amorphous HfO$_2$ with 6.7 OH/nm², reaction O-H* + HfCpCl3 → O-HfCl3* + CpH (HfCpCl3 = trichloro(cyclopentadienyl)hafnium) at a full inhibitor layer of acetylacetone (enol) (bound by Hacac + OH* → C5H7O2* + H2O; 3.3 per nm²), less one molecule per cell,, in-plane cell area 1.19 nm² / r2SCAN+rVV10 (remark: one patch of a glass that a learned potential made) / d(H–C) of the reacting pair at the TS: 1.36 Å / d(Hf–O) of the reacting pair at the TS: 2.13 Å / d(O–H) of the reacting pair at the TS: 1.31 Å / reacting hafnium–carbon distance at the transition state, shortest of 5: 2.53 Å / TS Hf–C distance (reacting, longest of 5): 3.93 Å